Simulation summary

DFT (PBE) predicts that phosphorus incorporated on the oxygen sublattice (P_O) (site 1 of 6) in ordered Ga0.5Al1.5O3 [Cm] (substituted fraction x = 1/18) (remark: doubtful: it includes the strain energy of another functional's geometry) has a substitutional energy of 6.8 eV.
MACE-MPA-0+D3(BJ) (machine-learned potential) predicts that tin incorporated on the gallium sublattice (Sn_Ga) (site 1 of 5) in Ga5AlP5As [Pm] (substituted fraction x = 1/10) has a substitutional energy of 1.0 eV.